Calculated properties

Crystal & Symmetry & Functional & Remark & Result & expt. \\
\hline
Ba2 Bi1 Fe1 O5 & Cmc2_1, No. 36 & HSE & - & ε_inf 4.29; refractive index n 2.07; birefringence δ 0.146; reflectivity below the band gap 0.122; electronic polarizability volume 19.6 Å³ per formula unit & - \\
MgZr(BO3)2 & R-3 & r²SCAN & - & ε_inf 3.39; ε_ionic 9.01; refractive index n 1.84; birefringence δ 0.123; reflectivity below the band gap 0.088; electronic polarizability volume 10.5 Å³ per formula unit & - \\
BaAg(CO3)2 & C2/c & r2SCAN and HSE06 & - & ε_inf 4.64; ε_ionic 7.77; refractive index n 2.15; birefringence δ 0.840; reflectivity below the band gap 0.134; electronic polarizability volume 16.9 Å³ per formula unit & - \\
MgV2Se4 & C2/m & r2SCAN and PBEsol+U & - & ε_inf 21.0; ε_ionic 2.95; refractive index n 4.58; birefringence δ 2.473; reflectivity below the band gap 0.412; electronic polarizability volume 29.9 Å³ per formula unit & - \\
Ca3 P4 Sr2 & P2_1/c, No. 14 & r²SCAN & - & ε_inf 7.77; ε_ionic 10.5; refractive index n 2.79; birefringence δ 0.059; reflectivity below the band gap 0.223; electronic polarizability volume 37.1 Å³ per formula unit & - \\
Ba6 F26 Zn7 & C2/m, No. 12 & HSE & - & ε_inf 2.37; refractive index n 1.54; birefringence δ 0.010; reflectivity below the band gap 0.045; electronic polarizability volume 41.1 Å³ per formula unit & - \\
Ca5Al2Si2N8 & Pbcn & r²SCAN & - & ε_inf 4.77; ε_ionic 11.4; refractive index n 2.18; birefringence δ 0.036; reflectivity below the band gap 0.138; electronic polarizability volume 29.1 Å³ per formula unit & - \\
Cr1 F6 In1 Sn1 & P3m1, No. 156 & r2SCAN+U+rVV10 and HSE06 & - & ε_inf 3.27; refractive index n 1.81; birefringence δ 0.082; reflectivity below the band gap 0.083; electronic polarizability volume 14.3 Å³ per formula unit; largest ω_LO among the polar modes 591 cm-1 & - \\
Ba3 S1 Se2 & C2/c, No. 15 & HSE & - & ε_inf 4.57; refractive index n 2.14; birefringence δ 0.001; reflectivity below the band gap 0.131; electronic polarizability volume 27.2 Å³ per formula unit & - \\
Al3 F14 Na5 & P4/mnc, No. 128 & r²SCAN & has imaginary modes & ε_inf 1.86; refractive index n 1.36; birefringence δ 0.007; reflectivity below the band gap 0.024; electronic polarizability volume 13.3 Å³ per formula unit; largest ω_LO among the polar modes 731 cm-1 & refractive index = 1.33 (chiolite), size of the birefringence = 0.007 (chiolite, single crystal, at 589 nm) \\
Cr8 Fe3 Mg1 O16 & P-4m2, No. 115 & HSE & - & ε_inf 4.64; refractive index n 2.15; birefringence δ 0.101; reflectivity below the band gap 0.134; electronic polarizability volume 38.5 Å³ per formula unit & - \\
Al4 Ba1 O12 Sb2 & I4/m, No. 87 & r²SCAN & - & ε_inf 3.33; ε_ionic 7.73; refractive index n 1.82; birefringence δ 0.033; reflectivity below the band gap 0.085; electronic polarizability volume 22.4 Å³ per formula unit & - \\
Al1 Ca3 Na3 P4 & P6_3mc, No. 186 & HSE & - & ε_inf 6.15; refractive index n 2.48; birefringence δ 0.091; reflectivity below the band gap 0.181; electronic polarizability volume 38.5 Å³ per formula unit & - \\
Y3TaO7 & C2221 & r²SCAN & - & ε_inf 4.19; ε_ionic 18.5; refractive index n 2.05; birefringence δ 0.036; reflectivity below the band gap 0.118; electronic polarizability volume 18.0 Å³ per formula unit & - \\
Ga4 O7 Sr1 & C2/c, No. 15 & r²SCAN & - & ε_inf 3.11; ε_ionic 6.35; refractive index n 1.76; birefringence δ 0.039; reflectivity below the band gap 0.076; electronic polarizability volume 16.8 Å³ per formula unit & - \\
F5 H4 K1 & I4_1/a, No. 88 & HSE & - & ε_inf 1.65; refractive index n 1.28; birefringence δ 0.005; reflectivity below the band gap 0.015; electronic polarizability volume 5.23 Å³ per formula unit & - \\